PBEsol run on ordered ZnZr0.5Ti0.5O3 in R3, #146 finished: lowest optical phonon at the zone centre (negative if imaginary) = 102.7 cm⁻¹, mean electronic relative permittivity = 5.682, long-wavelength refractive index (mean over directions) = 2.384, birefringence (extraordinary less ordinary index) = -0.071
rev-vdW-DF2 run on CsNa2BN2 in I4/mmm finished: lowest optical phonon at the zone centre (negative if imaginary) = 93.31 cm⁻¹